DFT-PBE predicts that orthorhombic GeSi<sub>2</sub>O<sub>6</sub> [C222, No. 21] (uniaxial strain ∥ [100]: -1%) (remark: doubtful) has a d<sub>min</sub>(Ge–first shell) of 1.759 Å and a longest Ge–neighbour distance in the first coordination sphere of 1.759 Å.